Zr3Ga2 [P4/mbm, no. 127], +1.5% biaxial strain parallel to (001)
functional: DFT-PBEsol
D(E) averaged from about 0.2 eV below to about 0.2 eV above E_F: 1.042 states/eV per atom
average in-plane normal stress (+ tensile, − compressive): 1.258 GPa

Na2Hg2CSe [P-6m2]
functional: LDA (VWN)
D(E) averaged from about 0.2 eV below to about 0.2 eV above E_F: 0.274 states/eV per atom

LiSn2As2 [R-3m, no. 166]
functional: DFT-PBEsol
D(E) averaged from about 0.2 eV below to about 0.2 eV above E_F: 0.302 states/eV per atom

SnPbGe2 [P-4m2]
functional: optB86b-vdW
remark: doubtful
D(E) averaged from about 0.2 eV below to about 0.2 eV above E_F: 0.132 states/eV per atom

NbNBr [Pmn21, no. 31], keeping the NbNCl lattice
functional: DFT (LDA)
D(E) averaged from about 0.2 eV below to about 0.2 eV above E_F: 0.418 states/eV per atom

VW2CN2 [Cm, no. 8], +3% biaxial strain parallel to (010)
functional: DFT-PBEsol
D(E) averaged from about 0.2 eV below to about 0.2 eV above E_F: 0.372 states/eV per atom
strain energy: 45.24 meV atom⁻¹
average in-plane normal stress (+ tensile, − compressive): 24.59 GPa

Cd3B2Pb3C2 [P-6m2]
functional: rVV10
D(E) averaged from about 0.2 eV below to about 0.2 eV above E_F: 0.425 states/eV per atom

HgGeO3 [R32, no. 155]
functional: DFT-PBEsol
remark: doubtful
D(E) averaged from about 0.2 eV below to about 0.2 eV above E_F: 0.032 states/eV per atom

WVSeTe3 [P3m1], +2.4% biaxial strain in the (0001) plane
functional: rev-vdW-DF2
D(E) averaged from about 0.2 eV below to about 0.2 eV above E_F: 0.229 states/eV per atom
DOS spin polarization near E_F: -32.91 %
largest local magnetic moment (spin contribution): 0.905 Bohr magnetons
strain energy: 11.78 meV atom⁻¹
average in-plane normal stress (+ tensile, − compressive): 3.272 GPa

ordered Hf0.5Ti0.5N [P4/mmm, no. 123]
functional: r²SCAN+rVV10
D(E) averaged from about 0.2 eV below to about 0.2 eV above E_F: 0.394 states/eV per atom
mean Fermi speed: 7.664 10⁵ m/s

ordered Hf0.5Zr0.5N [C2/m, no. 12], +1.2% [100]/[010] shear strain
functional: DFT-PBEsol
D(E) averaged from about 0.2 eV below to about 0.2 eV above E_F: 0.249 states/eV per atom
strain energy: 0.752 meV atom⁻¹
shear stress σ_s: 1.738 GPa

Ti4C3N [Pm-3m, no. 221]
functional: PBE+D2
D(E) averaged from about 0.2 eV below to about 0.2 eV above E_F: 0.224 states/eV per atom

PtPdNi2Si4 [Pm], +2% biaxial strain in the (010) plane
functional: WC
D(E) averaged from about 0.2 eV below to about 0.2 eV above E_F: 0.335 states/eV per atom

Zr2VRu3Si3 [Amm2, no. 38], +1% biaxial strain parallel to (001)
functional: BLYP
D(E) averaged from about 0.2 eV below to about 0.2 eV above E_F: 0.612 states/eV per atom
DOS spin polarization near E_F: 22.60 %
largest local magnetic moment (spin contribution): 0.983 Bohr magnetons

Rb3Ag3Bi2 [P-6m2, no. 187], keeping the K3Ag3Bi2 lattice
functional: DFT-PBEsol
D(E) averaged from about 0.2 eV below to about 0.2 eV above E_F: 0.168 states/eV per atom

VZn2Ge [P4/mmm, no. 123]
functional: DFT-PBE
D(E) averaged from about 0.2 eV below to about 0.2 eV above E_F: 0.880 states/eV per atom
mean Fermi speed: 2.843 10⁵ m/s
DOS spin polarization near E_F: 58.49 %
largest local magnetic moment (spin contribution): 0.867 Bohr magnetons